| Formula | Space group | System | Theory | Remark | E_surf [J m⁻²] |
|---|---|---|---|---|---|
| Y3ScAg2 | P4/mmm | (110) surface, 7.5 Å film | mBEEF | doubtful: it includes the strain energy of another functional's geometry | 1.0 |
| (101)-oriented BaAlGeF surface | P4/nmm | film thickness 15.5 Å | r2SCAN+SOC | doubtful: it includes the strain energy of another functional's geometry | 0.7 |
| (001)-oriented Ba3Si2As4 surface | C2/c | film thickness 12.9 Å | HISS+SOC | doubtful: it includes the strain energy of another functional's geometry | 0.4 |
| MgCu3Ga2 | P63/mmc | (10-10) surface, 7.2 Å film | HISS | doubtful: it includes the strain energy of another functional's geometry | 1.4 |
| (10-10)-oriented BeZn2STe2 surface | P63mc | film thickness 10.4 Å | MACE-MPA-0 (machine-learned potential) | - | 0.1 |
| (110)-oriented PrAu2In surface | Fm-3m | film thickness 5.0 Å | r²SCAN | - | 0.2 |
| (100)-oriented LaRu2SiAs surface | I4mm | film thickness 6.3 Å | r2SCAN+SOC | doubtful: it includes the strain energy of another functional's geometry | 1.9 |
| (001)-oriented CaIn2Ir4Sn4 surface | I-42m | film thickness 4.8 Å | SevenNet-l3i5 (machine-learned potential) | - | 0.8 |
| (11-20)-oriented Mg3Hf2 surface | R-3m | film thickness 11.1 Å | HSE06 | doubtful: it includes the strain energy of another functional's geometry | 1.3 |
| (100)-oriented MoAlSb surface | I4mm | film thickness 8.6 Å | PBEsol | - | 2.1 |
| (100)-oriented Y5PtS4 surface | I4/mmm | film thickness 7.8 Å | r²SCAN | - | 1.2 |
| Y6P5As | C2/m | (010) surface, 17.9 Å film | PET-OMAD-S (machine-learned potential) | - | 1.6 |
| (100)-oriented PtPb2 surface | I4/mcm | film thickness 7.0 Å | SOGGA | doubtful: it includes the strain energy of another functional's geometry | 0.5 |
| (110)-oriented MoIr surface | P4/mmm | film thickness 3.9 Å | LDA | doubtful: it includes the strain energy of another functional's geometry | 3.4 |
| (110)-oriented LaCu2F6 surface | C2/m | film thickness 11.1 Å | WC | doubtful: it includes the strain energy of another functional's geometry | 0.3 |
| (110)-oriented MgAg8Sn2 surface | C2/m | film thickness 7.9 Å | LDA | doubtful: it includes the strain energy of another functional's geometry | 1.2 |
| (010)-oriented TaNbMo2 surface | Cmm2 | film thickness 11.4 Å | HSE12s+SOC | doubtful: it includes the strain energy of another functional's geometry | 2.9 |
| (100)-oriented Ba8La surface | I4/mmm | film thickness 19.0 Å | r2SCAN+SOC | doubtful: it includes the strain energy of another functional's geometry | 0.4 |
| (100)-oriented KAg2SbSe4 surface | I-42m | film thickness 17.5 Å | PET-OMAD-S (machine-learned potential) | doubtful: the cells may differ in a second way, such as a distortion that only some of them made, so their differences needn't come from the stated change | 0.1 |
| (010)-oriented Mn6Rh5Pd surface | Cmmm | film thickness 19.1 Å | r²SCAN | - | 2.0 |
| (001)-oriented BaZnCl4 surface | Pbcn | film thickness 6.8 Å | PBEsol | - | 0.2 |
| (010)-oriented MgCu2SiSe3Te surface | Cm | film thickness 8.2 Å | r2SCAN+SOC | - | 0.5 |
| (10-10)-oriented PdNi5 surface | P-3m1 | film thickness 4.4 Å | PBEsol | - | 2.4 |
| (100)-oriented In3SbTe2 surface | Immm | film thickness 4.3 Å | r2SCAN+SOC | doubtful: it includes the strain energy of another functional's geometry | 0.3 |
| (11-20)-oriented Cr2HfVN4 surface | R3m | film thickness 7.6 Å | PBEsol | doubtful | 2.1 |
| (11-20)-oriented Ti2Nb2C3N surface | R-3m | film thickness 7.7 Å | HSE06 | doubtful: it includes the strain energy of another functional's geometry | 3.3 |
| (110)-oriented CrMnAl2 surface | P4mm | film thickness 4.1 Å | PBEsol | doubtful | 2.0 |
| (001)-oriented Co2PtNi8 surface | C2/m | film thickness 5.4 Å | r²SCAN | - | 2.7 |
| (100)-oriented CaCo2Sn2 surface | I4/mmm | film thickness 6.3 Å | PET-OMat-S (machine-learned potential) | - | 1.0 |
| (100)-oriented Be2Y2SiO7 surface | P-421m | film thickness 10.9 Å | r²SCAN | - | 1.4 |
| (110)-oriented Ir4CoAl5 surface | P4/mmm | film thickness 4.2 Å | PBEsol+SOC | - | 2.4 |
| (110)-oriented Fe2GeSi surface | P4/mmm | film thickness 7.9 Å | HSE06 | doubtful: it includes the strain energy of another functional's geometry | 1.7 |